Simulation summary

ScSe2 in No. 2, isolated sheet, 2-layer slab by HSE06+D3 => theoretical band gap 2.35 eV